compound & space group & case & functional & remark & result \\
\hline
TiTaN$_2$ & I4$_1$/amd & Ni at the N position (Ni$_\text{N}$), ordered phase of the alloy & PBEsol on r2SCAN geometries & not checked against measurements & heat of solution of nickel (references: bulk Ni, N$_2$) 4.59 eV \\
Cu(111) (clean) vs. a-TiO$_2$ (4.1 OH nm⁻²) & - & initial uptake of HfCl4 after the inhibitor (dimethylamino)trimethylsilane (100 Pa; a full layer wherever it stays), precursor partial pressure 10 Pa & transition-state theory on rev-vdW-DF2//r2SCAN+rVV10 (no better than guessing on published processes) & this method missed its lab check on sticking probabilities; first steps on ideal surfaces, not a film's selectivity; one patch of a glass that a learned potential made; the limits are for a further step that takes 1 s or no time; this approach missed its lab check on selectivity; uptake on TiO2 is rough & lower limit of the common logarithm of the Cu(111)-to-TiO$_2$ uptake-rate ratio at 150 °C -0.4; lower limit of the common logarithm of the Cu(111)-to-TiO$_2$ uptake-rate ratio at 250 °C -2.5; lower limit of the common logarithm of the Cu(111)-to-TiO$_2$ uptake-rate ratio at 350 °C -4.0; maximum log10 ratio of uptake rates, Cu(111) over TiO$_2$, at 150 °C (upper bound) 8.4; maximum log10 ratio of uptake rates, Cu(111) over TiO$_2$, at 250 °C (upper bound) 7.7; maximum log10 ratio of uptake rates, Cu(111) over TiO$_2$, at 350 °C (upper bound) 7.0 \\
methylated amorphous SiO2 (a model of SiOCH), with 2.8 Si-CH3 and 1.4 OH per nm² & - & bis(cyclopentadienyl)ruthenium adsorbed on a full inhibitor layer of (dimethylamino)trimethylsilane (bound by SiMe3(NMe2) + H* → SiC3H9* + C2H7N; 0.7 per nm²), 1.45 nm² cell, gas at 10 Pa & transition-state theory on r2SCAN+rVV10 & not checked against measurements; one patch of a glass that a learned potential made; the slab may have a lower form; with estimated vibrations & lg θ$_{eq}$ for molecular adsorption at 250 °C, with no reactions considered -7.3 \\
F occupying the oxygen site in underdense a-InGaZnO$_4$ (ρ = 5.24 g cm⁻³) & - & oxygen position formerly bound to gallium (1.87 Å) and indium (2.11, 2.15 Å), electron chemical potential at the CBM, atomic references ½F$_2$ and ½O$_2$ & HISS & a learned potential made the glass; not checked against measurements; one site in one model; in a larger cell the conduction band may take its electrons & charged-state formation energy (q = -1) 0.88 eV \\